r²SCAN+U run on HfNiF₆ (space group R-3, rhombohedral) finished: C15 = -0.9 GPa
r2SCAN meta-GGA run on Cs2Li3AlO4 (space group Ibam) finished: formation enthalpy = -2.19 eV per atom
r2SCAN meta-GGA run on CuNi₂Sr₂ (space group Immm, orthorhombic) finished: Fermi-level density of states = 0.40 per eV per atom
r²SCAN+rVV10 run on KAgCmTe₃ (space group Cmcm, orthorhombic) finished: net magnetic moment = 0.00 μB per formula unit
r2SCAN meta-GGA run on InNi₃ (space group Pmmn, orthorhombic) finished: mean atoms-in-molecules (AIM) basin volume for Ni = 12.0 Å3, mean atoms-in-molecules (AIM) basin volume for In = 14.6 Å3
GW (G₀W₀@r²SCAN) run on vanadium monoselenide (space group P6₃/mmc, hexagonal) finished: theoretical band gap Eg = 1.79 eV
r2SCAN meta-GGA run on CmMnPO (space group P4/nmm, tetragonal) finished: in-plane electron effective mass m*ab = 2.5 m₀
r2SCAN meta-GGA run on GaIr₃W₂ (space group P4/mmm, tetragonal), Mössbauer hyperfine parameters of 193Ir finished: average isomer shift relative to Ir metal = 0.36 mm/s
r²SCAN+rVV10 run on La2BiSb (space group R-3m) finished: C11 = 95.4 GPa, C12 = 28.2 GPa, C13 = 41.6 GPa, C33 = 82.2 GPa, C44 = 46.9 GPa, C14 = 18.8 GPa
r2SCAN meta-GGA run on YSc2 (space group Cmcm) finished: electron occupation of the 4d subshell per yttrium atom = 2.3, mean energy of the filled yttrium 4d states measured from the Fermi level = -1.09 eV, electron occupation of the 3d subshell per scandium atom = 1.7, mean energy of the filled scandium 3d states measured from the Fermi level = -0.89 eV
r²SCAN+rVV10 run on TaBrCl4 (space group P-1) finished: splitting of the top two valence bands = 0.00 eV
r2SCAN meta-GGA run on PtMgPr (space group P-62m, hexagonal) finished: mean atoms-in-molecules (AIM) basin volume for Pr = 21.9 Å3, mean atoms-in-molecules (AIM) basin volume for Mg = 7.9 Å3, mean atoms-in-molecules (AIM) basin volume for Pt = 39.1 Å3
r2SCAN meta-GGA run on CuMg3O4 (space group Cmmm) finished: electron effective mass m* = 1.90 m₀
r²SCAN+rVV10 shifted to the HSE06 gap run on Bi₂KRbS₄ (space group C2, monoclinic) finished: refractive index n along [010] at λ = 589 nm = 2.43, principal refractive index at 589 nm (axis close to the bc-plane normal) = 2.62, principal refractive index at 589 nm (axis inclined 3° to c) = 2.96
HSE06 hybrid DFT run on Ca₃Se₂O₆Cl₂ (space group C2, monoclinic) finished: theoretical band gap Eg = 5.53 eV
r2SCAN meta-GGA run on Pd3Pt4Sb (space group I4/mmm) finished: CIE 1976 lightness = 84, a* = 2, CIELAB b* = 2, C* value in CIELAB color space = 3